DFT results

Calculations on Eu₂Li₂Te₂HF [P4̄m2] (1 + 1 superlattice) with PBEsol yield a density ρ of 6.112 g/cm^3, a mean nearest-neighbor separation of 2.593 Å, an a-axis lattice constant of 4.221 Å, a c-axis lattice parameter of 9.042 Å, an average bond length from F to its 4 closest atoms of 2.446 Å and an average bond length from H to its 4 closest atoms of 2.446 Å.
Calculations on BaSrCd2Sb4 [P4/nmm] (2 + 2 superlattice) with r²SCAN yield a density ρ of 6.232 g/cm^3, a mean nearest-neighbor separation of 3.150 Å, an a-axis lattice constant of 4.530 Å, a c-axis lattice parameter of 24.32 Å, an average bond length from Ba to its 12 closest atoms of 3.775 Å and an average bond length from Sr to its 12 closest atoms of 3.647 Å.
With r²SCAN, we obtain for ordered Mo₀.₅W₀.₅Pt₂ [Pmmm] (1 + 1 superlattice) a density ρ of 19.32 g/cm^3, a mean nearest-neighbor separation of 2.732 Å, an a-axis lattice constant of 2.768 Å, a lattice constant b of 3.963 Å, a c-axis lattice parameter of 8.308 Å and an average bond length from W to its 12 closest atoms of 2.774 Å.
Calculations on CoPd₃ [I4/mmm] with r²SCAN yield a density ρ of 11.06 g/cm^3, a mean nearest-neighbor separation of 2.704 Å, an a-axis lattice constant of 3.823 Å, a c-axis lattice parameter of 7.771 Å and an average bond length from Pd to its 12 closest atoms of 2.718 Å.
Calculations on rock-salt indium monoarsenide with r²SCAN yield a density ρ of 6.854 g/cm^3, a mean nearest-neighbor separation of 2.843 Å, an a-axis lattice constant of 5.686 Å and an average bond length from As to its 6 closest atoms of 2.843 Å. Experiment gives InAs (cubic, F-43m) a density of 5.67 g/cm³ (298 K).
With r²SCAN, we obtain for Ag₅Pd₅Sn₂ [Pmma] (2 + 2 superlattice) a density ρ of 10.71 g/cm^3, a mean nearest-neighbor separation of 2.782 Å, an a-axis lattice constant of 11.80 Å, a lattice constant b of 4.144 Å, a c-axis lattice parameter of 8.300 Å and an average bond length from Pd to its 12 closest atoms of 2.859 Å.
Calculations on NiSnBiSb [Pm] (1 + 1 superlattice) with r²SCAN yield a density ρ of 7.155 g/cm^3, a mean nearest-neighbor separation of 2.590 Å, an a-axis lattice constant of 7.306 Å, a lattice constant b of 4.204 Å, a c-axis lattice parameter of 7.678 Å and a lattice parameter β (conventional cell) of 90.21 °.
Calculations on DyH₃ (dysprosium(III) hydride) [P6₃/mmc] with PBEsol yield a density ρ of 7.499 g/cm^3, a mean nearest-neighbor separation of 2.047 Å, an a-axis lattice constant of 3.614 Å, a c-axis lattice parameter of 6.482 Å and an average bond length from Dy to its 11 closest atoms of 2.239 Å. In experiments on it, a = 3.671, c = 6.615 Å (hexagonal, 298 K). In experiments on DyH3 (hexagonal, P-3c1), the density is 7.1 g/cm³ (298 K).
Calculations on Cr2Co2SiGe [P-6m2] (3 + 3 superlattice) with PBEsol yield a density ρ of 7.794 g/cm^3, a mean nearest-neighbor separation of 2.361 Å, an a-axis lattice constant of 4.004 Å, a c-axis lattice parameter of 14.85 Å, an average bond length from Ge to its 11 closest atoms of 2.530 Å and an average bond length from Si to its 11 closest atoms of 2.492 Å.
With r²SCAN, we obtain for ordered Sn₀.₅Ge₀.₅SiC [Pmm2] (2 + 2 superlattice) a density ρ of 4.909 g/cm^3, a mean nearest-neighbor separation of 2.069 Å, an a-axis lattice constant of 3.440 Å, a lattice constant b of 3.451 Å, a c-axis lattice parameter of 15.47 Å and an average bond length from Ge to its 4 closest atoms of 2.170 Å.
Calculations on TiSeS [R3̄m] (4 + 4 superlattice) with r²SCAN+rVV10 yield a density ρ of 4.202 g/cm^3, a mean nearest-neighbor separation of 2.486 Å, an a-axis lattice constant of 3.475 Å, a c-axis lattice parameter of 72.05 Å, an average bond length from Se to its 3 closest atoms of 2.537 Å and an average bond length from S to its 3 closest atoms of 2.436 Å.
With HSE06, we obtain for ordered Pb₂CdSe₁.₅S₁.₅ [Pmmn] (2 + 2 superlattice) a density ρ of 7.405 g/cm^3, a mean nearest-neighbor separation of 2.825 Å, an a-axis lattice constant of 6.023 Å, a lattice constant b of 12.49 Å, a c-axis lattice parameter of 8.267 Å and an average bond length from S to its 6 closest atoms of 2.931 Å.
With HSE06, we obtain for ordered Sn₀.₅Ge₀.₅O₂ [Cmmm] a density ρ of 6.648 g/cm^3, a mean nearest-neighbor separation of 1.919 Å, an a-axis lattice constant of 6.423 Å, a lattice constant b of 6.540 Å, a c-axis lattice parameter of 3.037 Å and an average bond length from Ge to its 6 closest atoms of 1.914 Å.
With r²SCAN, we obtain for Au₂InSn [P6̄m2] (3 + 3 superlattice) a density ρ of 11.53 g/cm^3, a mean nearest-neighbor separation of 2.838 Å, an a-axis lattice constant of 4.287 Å, an average bond length from Sn to its 6 closest atoms of 2.859 Å and an average bond length from In to its 6 closest atoms of 2.848 Å.
Calculations on MgMnW₂O₈ [P1̄] (2 + 2 superlattice) with HSE06 (remark: not the ground state) yield a density ρ of 7.063 g/cm^3, a mean nearest-neighbor separation of 1.870 Å, an a-axis lattice constant of 4.758 Å, a lattice constant b of 5.736 Å, a c-axis lattice parameter of 9.907 Å and an average bond length from Mg to its 6 closest atoms of 2.118 Å.
Calculations on ordered Sr₂Ag₂As₀.₅P₀.₅Bi [P3m1] (2 + 2 superlattice) with PBEsol yield a density ρ of 6.890 g/cm^3, a mean nearest-neighbor separation of 2.901 Å, an a-axis lattice constant of 4.661 Å, a c-axis lattice parameter of 33.45 Å, an average bond length from P to its 3 closest atoms of 2.694 Å and an average bond length from As to its 3 closest atoms of 2.695 Å.
With PBEsol, we obtain for Ti₄Cu₃Ni₃ [Cmmm] (1 + 1 superlattice) a density ρ of 7.182 g/cm^3, a mean nearest-neighbor separation of 2.515 Å, an a-axis lattice constant of 4.364 Å, a lattice constant b of 13.59 Å, a c-axis lattice parameter of 4.352 Å and an average bond length from Cu to its 14 closest atoms of 2.736 Å.
Calculations on AgGa₃P₂Se₂ [P4̄m2] with HSE06 yield a density ρ of 4.931 g/cm^3, a mean nearest-neighbor separation of 2.419 Å, an a-axis lattice constant of 3.901 Å, a c-axis lattice parameter of 11.88 Å and an average bond length from P to its 4 closest atoms of 2.371 Å.
With r²SCAN, we obtain for YbPdPtPb [P4/mmm] (2 + 2 superlattice) (remark: doubtful: two programs disagree under PBEsol) a density ρ of 14.36 g/cm^3, a mean nearest-neighbor separation of 2.892 Å, a c-axis lattice parameter of 16.85 Å and an average bond length from Pd to its 12 closest atoms of 2.900 Å.
With PBEsol, we obtain for HfTe₂ (hafnium(IV) telluride) [P6₃mc] a density ρ of 8.197 g/cm^3, a mean nearest-neighbor separation of 2.861 Å, an a-axis lattice constant of 3.867 Å, a c-axis lattice parameter of 13.57 Å and an average bond length from Hf to its 6 closest atoms of 2.862 Å.
Calculations on MgZnSbN₃ [Cm] (1 + 1 superlattice) with HSE06 yield a density ρ of 5.302 g/cm^3, a mean nearest-neighbor separation of 1.996 Å, an a-axis lattice constant of 5.830 Å, a lattice constant b of 10.14 Å, a c-axis lattice parameter of 5.369 Å and a lattice parameter β (conventional cell) of 90.22 °.
Calculations on Sc₃BiSeS [Pmmn] (2 + 2 superlattice) with r²SCAN yield a density ρ of 5.772 g/cm^3, a mean nearest-neighbor separation of 2.655 Å, an a-axis lattice constant of 5.628 Å, a lattice constant b of 11.81 Å, a c-axis lattice parameter of 7.875 Å and an average bond length from S to its 6 closest atoms of 2.680 Å.
Calculations on ZnHgAs2P2 [R3m] (1 + 1 superlattice) with PBEsol yield a density ρ of 6.895 g/cm^3, a mean nearest-neighbor separation of 2.550 Å, an a-axis lattice constant of 3.470 Å, a c-axis lattice parameter of 33.11 Å, an average bond length from Hg to its 12 closest atoms of 3.259 Å and an average bond length from Zn to its 12 closest atoms of 3.086 Å.
Calculations on LaAuCuGaSn [Pma2] (2 + 2 superlattice) with PBEsol yield a density ρ of 9.508 g/cm^3, a mean nearest-neighbor separation of 2.657 Å, an a-axis lattice constant of 6.320 Å, a lattice constant b of 10.24 Å, a c-axis lattice parameter of 6.345 Å and an average bond length from Ga to its 4 closest atoms of 2.511 Å.
With r²SCAN, we obtain for MnOF₂ [P4/mmm] a density ρ of 3.485 g/cm^3, a mean nearest-neighbor separation of 1.841 Å, an a-axis lattice constant of 3.834 Å, a c-axis lattice parameter of 3.531 Å and an average bond length from Mn to its 6 closest atoms of 1.867 Å.